Q: What does DFT (PBEsol) give for the band of the antisymmetric deformation of CH3 bonded to Si (6 modes per cell) at the reacting site after the step O-H* + SiMe3(NMe2) → O-SiMe3* + HNMe2 on hydroxylated α-cristobalite SiO₂(101) (single silanols, 4.9 OH/nm²) (1.6 nm² per periodic cell) (remark: not checked against measurements; the product may have lower forms)?
A: The integrated IR absorption intensity per cell, polarised along the surface normal is 10 km/mol.

Task: estimate the DFT (PBEsol) result for the band of the rock of BH2 bonded to Si and Sn (one mode per cell) at the reacting site after the step BH3(g) → BH2* + H* (at the two atoms of one dimer (bare Si and bare Sn)) on bare Si(001) slab with the (2×1) reconstruction (2.4 nm² per periodic cell) (remark: not checked against measurements; the product may have lower forms).
Answer: integrated IR absorption intensity per cell, polarised along the surface normal 0.0 km/mol